When BiTlTe<sub>2</sub> (space group R-3m) is calculated with r2SCAN+rVV10, the ΔH<sub>f</sub> is -0.34 eV atom⁻¹.

When Ni<sub>3</sub>Mn<sub>2</sub>P<sub>3</sub> (space group I4/mmm) is calculated with DFT-r2SCAN, the ΔH<sub>f</sub> is -0.56 eV atom⁻¹.

We ran DFT-HSE06 on CuLi<sub>2</sub>As (space group P6<sub>3</sub>/mmc) and found that its ΔH<sub>f</sub> is -0.62 eV atom⁻¹.

When AuCsTe (space group Pmma) is calculated with DFT-r2SCAN, the ΔH<sub>f</sub> is -0.83 eV atom⁻¹.